DFT results

ZrCu2Ga3 [Cmmm]; DFT (r2SCAN); wavelength (dip in reflectance): 660 nm; reflectance (dip in reflectance): 49 %
AgIn3Sn [Fmmm]; DFT (r2SCAN); unscreened plasma energy of free electrons: 6.45 eV; least unscreened plasma energy over polarisations: 5.18 eV; lowest plasmon: 11.04 eV; plasmonic quality −ε1/ε2 at 633 nm: 1.9; sunlight absorbed by an opaque piece: 15 %; daylight through a 10 nm film: 17 %
Ba2PdCu2 [C2/m]; DFT (r2SCAN); plasma frequency: 2.70 eV; rms Fermi velocity: 3.98 ×10⁵ m/s; resistivity times mean free path: 28.7 ×10⁻¹⁶ Ω m²; lowest plasma frequency: 2.30 eV; highest plasma frequency: 3.09 eV; resistivity times mean free path along best axis: 21.4 ×10⁻¹⁶ Ω m²
BaCrSe2F [P21/m]; DFT (r2SCAN); calculated band gap: 1.27 eV